First-principles data

* SiO2 film on the Si(001) substrate in model 3, Si dangling bond (backed by two Si and one O) with added F (charge 0; 0.2 Å into the Si from the interface; nearest its centre are F at 0.8 Å, Si at 0.8 Å and O at 2.0 Å) in a stack: PBEsol on HSE06 geometries (remark: atoms' shifts narrowly missed their lab check; one small model of the interface) Si 2p ΔBE due to the defect (initial state, single atom, r = 0.8 Å from the defect centre) 0.81 eV, O 1s ΔBE due to the defect (initial state, single atom, r = 2.0 Å from the defect centre) 0.17 eV, Si 2p ΔBE due to the defect (initial state, single atom, r = 2.6 Å from the defect centre) 0.01 eV, Si 2p ΔBE due to the defect (initial state, single atom, r = 2.9 Å from the defect centre) 0.07 eV, O 1s ΔBE due to the defect (initial state, single atom, r = 2.9 Å from the defect centre) -0.11 eV, Si 2p ΔBE due to the defect (initial state, single atom, r = 3.2 Å from the defect centre) 0.08 eV